Computed values

We ran r2SCAN+D4 on RhGa3 [Cmcm, No. 63] and found that its resistivity–mean free path product along the least favorable axis is 18.0 10⁻¹⁶ Ω m² and its plasma frequency anisotropy ω_p,max/ω_p,mid is 1.1.

When Fe3PdPt2 [Cmmm, No. 65] is calculated with r2SCAN+rVV10, the transport spin polarisation P_t is 40 %, the RMS Fermi velocity v_F,rms is 5.86 10⁵ m/s, the lowest intraband plasma frequency over all polarization directions is 6.14 eV, the ρλ product is 9.1 10⁻¹⁶ Ω m², the ρλ figure of merit along the optimum axis is 8.8 10⁻¹⁶ Ω m² and the resistivity–mean free path product along the least favorable axis is 9.4 10⁻¹⁶ Ω m².

We ran r²SCAN on monoclinic SrAl2O4 and found that its mass per unit volume is 3.56 g/cm³, its decomposition energy ΔE_d (compound minus competing phases) is -7 meV/atom and its cohesive energy (E_coh) is 6.23 eV/atom.

When cubic ZrAl3 is calculated with r2SCAN, from the optical spectrum, the ω_p,intra is 6.80 eV.

When Sc6IrSb2 [P-62m, No. 189] is calculated with GGA-PBE, the transport spin polarisation P_t (negative for minority spin) is 0.0 % and the plasma frequency anisotropy ω_p,max/ω_p,min is 1.23.

We ran anisotropic Eliashberg theory in PBEsol on Nb2MoOs [Fm-3m, No. 225] and found that its T_c (aniso. Eliashberg) is 0.0 K.

We ran r²SCAN on Ca2PdIn [Fm-3m, No. 225] and found that its heat of formation is -0.52 eV/atom.

We ran r²SCAN on NaLuGeS4 [P21] and found that its heat of formation is -1.32 eV/atom.